{"compound": "copper silicide (CuSi)", "space_group": "Immm", "system": "(001) face", "method": "r²SCAN", "DFT-r2SCAN adsorption energy of atomic fluorine [eV]": -0.808}
{"compound": "gallium telluride (Ga2Te5)", "space_group": "I4/m", "method": "r²SCAN", "energy cost of the most favourable interchange of two atoms of different species [eV]": 2.53}
{"compound": "DyNiSi", "space_group": "Pnma", "method": "r²SCAN", "remark": "4f levels left out", "theoretical bandgap energy [eV]": 0.00}
{"compound": "Cu3AsS4", "space_group": "P-43m", "method": "r²SCAN", "density ρ [g/cm^3]": 4.49, "signed distance to the hull of all other phases (positive above) [meV atom⁻¹]": 36, "cohesive energy (E_coh) [eV/atom]": 3.56, "N(EF) [per eV per atom]": 0.25, "expt.": "Cu3AsS4 (enargite, Pmn21): density 4.463 g/cm³ (299 K)"}
{"compound": "mercury vanadium oxide (HgV2O6)", "space_group": "Pbcn", "method": "HSE06", "theoretical bandgap energy [eV]": 3.42}
{"compound": "barium lanthanum aluminum oxide (BaLaAlO4)", "space_group": "P2_12_12_1", "system": "(011) face", "method": "r2SCAN+rVV10", "remark": "edges about 0.7 eV deeper on a face of like energy", "semi-local DFT electron affinity (EA) [eV]": 0.02, "ionization potential (semilocal DFT) [eV]": 5.05}
{"compound": "iron aluminum silicide (Fe5Al2Si)", "space_group": "I4/mmm", "method": "r²SCAN", "density ρ [g/cm^3]": 6.33, "signed distance to the hull of all other phases (positive above) [meV atom⁻¹]": 85, "cohesive energy (E_coh) [eV/atom]": 4.56, "N(EF) [per eV per atom]": 0.50}
{"compound": "indium aluminum selenide (InAlSe3)", "space_group": "P6_1", "method": "DD-RSH-CAM with spin-orbit coupling", "theoretical bandgap energy [eV]": 3.06}
{"compound": "MnGe2I6", "space_group": "P-31m", "method": "r2SCAN+U+rVV10", "theoretical monolayer Eg,dir − Eg [eV]": 0.23, "ionisation energy of a free-standing layer [eV]": 6.05, "vacuum-level shift from one side of a freestanding layer to the other [eV]": 0.00, "theoretical Eg(monolayer) − Eg(bulk) [eV]": 0.15, "areal magnetization of an isolated monolayer [μB per nm²]": 10.9}
{"compound": "barium platinum oxide (Ba2PtO3)", "space_group": "Imm2", "system": "gap: HSE06, wavelength: 589, thickness: 500", "method": "r2SCAN with independent particles and HSE06's gap, at long wavelengths", "static refractive index in the independent-particle approximation": 2.28, "static birefringence Δn (IPA)": 0.190}
{"compound": "intermetallic SrPtIn6", "space_group": "P4/mmm", "method": "r2SCAN+rVV10", "remark": "metallic, and in good metals electrons carry most of the heat", "electronic thermal conductivity at 300 K from the Wiedemann–Franz law (r2SCAN) [W m-1 K-1]": 42.00, "Debye sound velocity [km/s]": 1.91, "longitudinal sound velocity along the fastest direction [km/s]": 3.46, "lowest elastic wave velocity along any direction [km/s]": 1.57, "polycrystalline specific acoustic impedance ρv_L [MRayl]": 27.1, "Cahill–Watson–Pohl κL,min at T = 300 K [W m-1 K-1]": 0.42}
{"compound": "intermetallic MnCo5Ga2", "space_group": "R-3m", "method": "r²SCAN", "maximum on-site magnetic moment [μB]": 3.22, "magnetisation μ0M [T]": 1.29, "magnitude of the spin polarisation P at the Fermi energy [%]": 22, "magnetic energy difference ΔE = E_other − EFM (lowest-energy other order) [meV per magnetic atom]": 95}
{"compound": "orthorhombic perovskite PbZrO3", "space_group": "Pbam", "system": "P interstitial", "method": "the study of a defect (r2SCAN, against HSE06's band edges)", "ΔEf of the defect at midgap under optimal growth conditions for its formation [eV]": 4.84, "interstitial E_f at EF = Eg/2 (elemental chemical potential) [eV]": 1.30}
{"compound": "Na3CaTbMo4O16", "space_group": "P-1", "system": "(103) face", "method": "r²SCAN", "specific surface energy [J/m²]": 0.50}
{"compound": "Zn3InGaO6", "space_group": "R3m", "method": "HSE06", "theoretical smallest direct gap [eV]": 2.80, "theoretical band gap including spin-orbit coupling [eV]": 2.79, "expt.": "Zn3InGaO6 (amorphous): optical gap 2.95 eV (298 K, nominal target composition, film Zn content differs, Tauc plot)"}
{"compound": "vanadium silicide (V2Si)", "space_group": "Pnma", "system": "NSP calculation", "method": "r²SCAN", "volume [A^3/atom]": 13.2}
{"compound": "indium titanium nitride (In2Ti5N3)", "space_group": "R-3m", "method": "PBEsol", "volume [A^3/atom]": 13.1}
{"compound": "potassium palladium germanide (K6PdGe2)", "space_group": "R-3m", "method": "r²SCAN", "magnetic moment [Bohr magnetons per atom]": 0.00}
{"compound": "lanthanum palladium oxide (La2Pd2O7)", "space_group": "Fd-3m", "system": "(331) face", "method": "r2SCAN+rVV10", "remark": "may be polar", "specific surface energy [J/m²]": 1.50}
{"compound": "intermetallic Sr2Rh3Zn", "space_group": "R-3m", "method": "PBEsol", "magnetic moment [Bohr magnetons per atom]": 0.00}
{"compound": "CeHfO4", "space_group": "C2/c", "system": "(010) surface", "method": "the study of adsorption in HSE06+D4 (starting from r2SCAN's structures)", "adsorption energy E_ads of H2O calculated using HSE06 with the D4 dispersion correction [eV]": -0.99, "adsorption energy E_ads of NH3 calculated using HSE06 with the D4 dispersion correction [eV]": -0.96, "E_ads(H2O) − E_ads(NH3) (HSE06+D4) [eV]": -0.03}
{"compound": "Zn5Te4Se", "space_group": "P3m1", "system": "Ag substituting for Zn", "method": "the study of a defect (r2SCAN+rVV10, along one configuration coordinate)", "defect emission linewidth (FWHM) at T = 300 K [eV]": 0.27, "Huang–Rhys parameter S of the defect center": 10.9}
{"compound": "Y5Sn3", "space_group": "P63/mcm", "system": "no spin", "method": "r2SCAN+rVV10", "density ρ [g/cm^3]": 5.86, "cohesive energy (E_coh) [eV/atom]": 4.90, "N(EF) [per eV per atom]": 0.528}
{"compound": "MnTi3S8", "space_group": "R-3m", "method": "r2SCAN+rVV10", "density ρ [g/cm^3]": 3.22, "signed distance to the hull of all other phases (positive above) [meV atom⁻¹]": 29, "cohesive energy (E_coh) [eV/atom]": 4.88, "N(EF) [per eV per atom]": 0.02}